Simulation summary

At the HSE06 level, TlSbSe$_2$ in C2/c (carriers: both) shows a HSE06 minimum direct VB1–VB2 splitting near the VBM of 0.06 eV and a m*$_{max}$ over both carrier types and all directions (HSE06) of 7.79 m₀.

According to HSE06, Cd4Te3S in R3m (carriers: both) has a HSE06 minimum direct VB1–VB2 splitting near the VBM of 0.21 eV and a HSE06 max(⟨m$_e$*⟩, ⟨m$_h$*⟩) of 0.33 m₀.

According to HSE06, TlPb2Br5 in I4/mcm (carriers: holes) has a HSE06 minimum direct VB1–VB2 splitting near the VBM of 0.05 eV.

According to HSE06, BaCd$_2$As$_2$ in I4/mmm (carriers: both) has a HSE06 minimum direct VB1–VB2 splitting near the VBM of 0.71 eV, a HSE06 contrast between electron and hole directions of 90.2 and a HSE06 max(⟨m$_e$*⟩, ⟨m$_h$*⟩) of 0.30 m₀.

According to HSE06, Be3WN4 in P-43m (carriers: holes) has a HSE06 minimum direct VB1–VB2 splitting near the VBM of 0.18 eV.

At the HSE06 level, NaSr2SbO in P4/mmm (carriers: both) shows a HSE06 minimum direct VB1–VB2 splitting near the VBM of 0.24 eV and a HSE06 max(⟨m$_e$*⟩, ⟨m$_h$*⟩) of 0.21 m₀.

At the HSE06 level, NaSbSe$_2$ in Fd-3m (carriers: both) shows a HSE06 minimum direct VB1–VB2 splitting near the VBM of 0.00 eV and a m*$_{max}$ over both carrier types and all directions (HSE06) of 1.22 m₀.